First-principles data

Compound & Symmetry & Case & Method & Remark & Result \\
\hline
Ta3NbO10 & Amm2 & -2.4% biaxial strain in the (001) plane & GGA-PBEsol & doubtful & harmonic average of the effective mass of holes over crystal directions 2.651 m_0 \\
NaCuTiN₂ & P-4m2, tetragonal & - & GGA-PBE & - & harmonic average of the effective mass of holes over crystal directions 1.479 m_0 \\
MoCrO₆ & Amm2, orthorhombic & - & GGA-PBEsol & - & harmonic average of the effective mass of holes over crystal directions 1.493 m_0 \\
PbHfSi₂O₈ & Imm2, orthorhombic & - & BLYP & - & harmonic average of the effective mass of holes over crystal directions 1.771 m_0 \\
Ba₃HfZr₂O₉ & P4/mmm, tetragonal & - & GGA-PBEsol & doubtful & harmonic average of the effective mass of holes over crystal directions 1.122 m_0 \\
rutile SnO₂ & P4₂/mnm, tetragonal & - & GGA-PBEsol & - & harmonic average of the effective mass of holes over crystal directions 1.383 m_0 \\
Ga2AlNP2 & Imm2 & - & GGA-PBE & - & harmonic average of the effective mass of holes over crystal directions 0.207 m_0; Voigt–Reuss–Hill shear modulus 59.22 GPa; Young's modulus (Voigt–Reuss–Hill average) 148.0 GPa \\
BaSrZr₂O₆ & P4/mmm, tetragonal & - & GGA-PBE & doubtful & harmonic average of the effective mass of holes over crystal directions 1.234 m_0 \\
Ta3SbO10 & Pm & - & GGA-PBE & - & harmonic average of the effective mass of holes over crystal directions 2.258 m_0 \\
In2GaAlO6 & P-6m2 & - & r²SCAN & - & harmonic average of the effective mass of holes over crystal directions 1.905 m_0; Voigt–Reuss–Hill shear modulus 89.53 GPa; Young's modulus (Voigt–Reuss–Hill average) 234.1 GPa; elastic stiffness coefficient c11 306.5 GPa; elastic stiffness coefficient c12 162.3 GPa \\
YInTe2Cl2 & - & sheet & revPBE & - & harmonic average of the effective mass of holes over crystal directions 0.749 m_0 \\
YInGa2O6 & R3 & - & GGA-PBEsol & doubtful & harmonic average of the effective mass of holes over crystal directions 3.073 m_0 \\